Computed values

Co (P63/mmc), in shear on (10-10) along [-12-10], other stresses relaxed
functional: PBEsol
total magnetization per 2-atom cell under 0% shear strain: 3.14 μ_B
total magnetization per 2-atom cell under 1.4% shear strain: 3.14 μ_B
total magnetization per 2-atom cell under 3.5% shear strain: 3.15 μ_B
total magnetization per 2-atom cell under 7% shear strain: 3.16 μ_B
total magnetization per 2-atom cell under 10.5% shear strain: 3.18 μ_B
total magnetization per 2-atom cell under 12.2% shear strain: 3.2 μ_B